compound & case & theory & result \\
\hline
transition state for the gas-phase ligand-exchange reaction RuH$_3$(O)F + SiH$_4$ → RuH$_4$(O) + SiH$_3$F & on the singlet potential energy surface & ωB97X-D3(BJ) & interatomic distance R(Ru-F) of the cleaving bond 2.07 Å; Mayer bond index of the breaking Ru···F bond 0.35; interatomic distance R(Si-H) of the cleaving bond 1.74 Å; Mayer bond index of the breaking Si···H bond 0.37; incipient Ru–H bond distance 1.73 Å; Mayer bond order of the forming Ru-H bond 0.48 \\
gas-phase ligand exchange between RuOF$_4$ and BCl$_3$ to form RuOClF$_3$ and BCl$_2$F & - & ωB97X-D3(BJ) & length of the reacting Ru–F bond in the first reactant 1.83 Å; Mayer bond order of the first reactant's reacting ruthenium–fluorine bond 0.83; Hirshfeld charge of Ru in the first reactant 1.00 e; B–Cl bond length (reacting bond, second reactant) 1.74 Å; MBO of the reacting B–Cl bond in reactant 2 1.33; Hirshfeld charge of the boron atom in the second reactant 0.16 e \\